compound & space group & system & theory & remark & highest-frequency Γ mode without LO–TO splitting [cm⁻¹] \\
\hline
Hf$_{2}$Pd$_{3}$Ag & No. 99 & +1% uniaxial strain along [001], other dimensions held & HSE & without LO-TO splitting & 182 \\
bismuthinite (Bi2S3) & Pnma & - & rVV10 & without LO-TO splitting & 279 \\
SnSSe & No. 109 & +1% uniaxial strain along [110] & GGA-PBEsol & without LO-TO splitting & 297 \\
MoFeCoPb & No. 216 & - & GGA-PBEsol & without LO-TO splitting & 193 \\
Y3In2Al & P4/mmm & - & HSE & without LO-TO splitting & 237 \\
Sr$_{3}$Ag$_{2}$Mg$_{2}$P$_{4}$ & No. 164 & - & PET-OMat-S (machine-learned potential) & without LO-TO splitting & 329 \\
CdPbF6 & R-3 & - & LDA & without LO-TO splitting & 515 \\
VNbGe4 & C2/m & - & HSE & without LO-TO splitting & 263 \\
CsRbCd2P2 & P4mm & - & PBEsol0+SOC & without LO-TO splitting & 260 \\
Cu2TlAlSeS3 & P1 & - & r²SCAN & without LO-TO splitting & 412 \\
Mn$_{4}$TlAl & No. 65 & - & GGA-PBEsol & without LO-TO splitting & 353 \\
AgAuZnSiSe$_{4}$ & No. 82 & - & HSE & without LO-TO splitting & 412 \\
Zr2CuSn & P4/mmm & on the lattice of Ti2CuSn & GGA-PBEsol & without LO-TO splitting & 296 \\
Al2S2Se & I41md & - & GGA-PBEsol & without LO-TO splitting & 499 \\
GaAl$_{3}$Sb$_{3}$As & No. 6 & - & r²SCAN & without LO-TO splitting & 352 \\
In$_{3}$Ga$_{4}$SbAs$_{6}$ & No. 8 & - & PET-OMat-S (machine-learned potential) & without LO-TO splitting & 238 \\